First-principles data

RPBE gives triclinic Ca3O12SrW2Zn2 (space group P1, No. 1) (remark: doubtful: it includes the strain energy of another functional's geometry) a ΔE_mix vs. P21/c Sr2ZnWO6 and P21/c Ca2ZnWO6 of 6.424 meV per atom.